DFT results

At the DFT-r2SCAN level, a neutral N interstitial in HfTiN2 (P4/mmm) (32-atom cell, from the pure elements) shows a defect formation energy of 2.4 eV.